DFT results

At the r2SCAN+U level, WMoF6 [R-3] shows an isochoric specific heat at 298 K of 0.424 J/(g K).
At the r2SCAN+U level, calcium nickel manganese oxide (Ca2NiMnO6) [P312] (temperature: 300 K) shows a frequency below which heat is carried (50%) of 115 cm-1 and a frequency below which heat is carried (90%) of 222 cm-1.